(100)-oriented NbNi2Si2 surface in #139, 7.2 Å film by HSE06 -> DOS within ~0.2 eV of E_F 0.567 states/eV per atom
Ba2IrO6Zn in #225, sulfur on the oxygen site (S_O), 16.7% S by HISS (remark: not the ground state) -> computed widest band gap in the vicinity of the Fermi level 1.756 eV, computed E_gap (HOMO-LUMO) 1.756 eV, net spin magnetic moment per cell 3 μ_B, largest on-site spin moment 1.262 μ_B